DFT results

r²SCAN predicts that RbYSiS$_{4}$ [No. 4] has a bulk modulus B$_{0}$ of 27 GPa. r²SCAN+rVV10 predicts that orthorhombic ZnGeN2 [Pna21] has a bulk modulus B$_{0}$ of 190 GPa. the study of adsorption in HSE06+D4 (starting from r²SCAN's structures) gives the (1 1 2) surface of perovskite YVO$_{3}$ [No. 62] (slab: large) a HSE06+D4 adsorption energy of hydrogen of -0.28 eV. r²SCAN predicts that SrCa$_{3}$Ni$_{13}$ [No. 160] has a largest local moment of 0.59 Bohr magnetons, a magnetisation μ$_{0M}$ of 0.24 T, an absolute value of the spin polarization at E$_{F}$ of 56 % and an energy change from FM to the most stable non-FM ordering of 5 meV per magnetic atom. r²SCAN predicts that Th$_{6}$PtCd$_{2}$ [No. 189] has a shear modulus of 30 GPa and an elastic modulus of 79 GPa. r²SCAN predicts that LaMoO$_{5}$ [No. 2] has a formation energy per atom of -2.6 eV/atom. DD-r²SCANH with spin-orbit coupling predicts that Tl2Ga2Se3S [Fmm2] has a computed energy gap of 1.2 eV. r²SCAN, against HSE06's band edges predicts that interstitial H in KAl3O5 [P212121] has a H⁺ interstitial formation energy at the top of the valence band (chemical potential from H$_{2}$ gas) of -2.04 eV. r²SCAN predicts that VRe$_{4}$C$_{3}$ [No. 187] has a magnetization M of 0.0 μB/atom. r²SCAN gives YFe3Si2 [P6/mmm] a computed energy gap of 0.0 eV. r²SCAN+rVV10 gives Cu2Ti8Se16I [R3m] a formation energy per atom of -1.1 eV/atom. r²SCAN+rVV10 predicts that BaSrCuScO$_{3}$Te [No. 129] has a theoretical density of 5.92 g/cm^3, a decomposition energy (negative if stable) of 32 meV/atom and a cohesive energy (E$_{coh}$) of 5.60 eV/atom. r²SCAN gives Hf$_{5}$SnN$_{8}$ [No. 12] a shear modulus of 119 GPa and an elastic modulus of 298 GPa. r²SCAN+rVV10 predicts that Bi$_{3}$AsTe$_{3}$ [No. 11] has a formation energy per atom of -0.1 eV/atom. r²SCAN+rVV10 gives Sr$_{6}$Mg$_{2}$Sb$_{2}$Te$_{5}$ [No. 166] a theoretical density of 4.62 g/cm^3, a decomposition energy (negative if stable) of 31 meV/atom and a cohesive energy (E$_{coh}$) of 3.87 eV/atom. r²SCAN predicts that Ti$_{6}$Co$_{8}$Be$_{15}$ [No. 225] has a theoretical density of 4.94 g/cm^3, a decomposition energy (negative if stable) of 21 meV/atom, a cohesive energy (E$_{coh}$) of 4.52 eV/atom and a total density of states (TDOS) at E$_{F}$ of 0.64 per eV per atom. r²SCAN+rVV10 predicts that the (101) surface of Li4Sr4Sb3As [Pmn21] has a surface formation energy of 0.8 J/m². r²SCAN gives RaGa$_{4}$O$_{7}$ [No. 176] a magnetization M of 0.0 μB/atom. r²SCAN predicts that TaWN$_{2}$ [No. 12] has a theoretical density of 14.01 g/cm^3, a decomposition energy (negative if stable) of 73 meV/atom, a cohesive energy (E$_{coh}$) of 7.23 eV/atom and a total density of states (TDOS) at E$_{F}$ of 0.28 per eV per atom. r²SCAN gives AlSi$_{3}$C$_{3}$N [No. 156] a formation energy per atom of -0.6 eV/atom. r²SCAN, with faces that a learned potential relaxed and DFT didn't gives Ba$_{2}$Nb$_{7}$O$_{10}$ [No. 139] a 5 nm particle formation energy from slabs optimized with a machine learning potential rather than DFT of -2.392 eV/atom. r²SCAN gives OsIr [P4/nmm] a bulk modulus B$_{0}$ of 401 GPa. r²SCAN predicts that the (1 0 0) surface of niobyl phosphate (NbO(PO$_{4}$)) [No. 33] has a surface formation energy of 1.0 J/m². revTPSS predicts that Pt$_{3}$Au$_{3}$Zn$_{2}$Al$_{4}$ [No. 164] has a magnetization M of 0.0 μB/atom.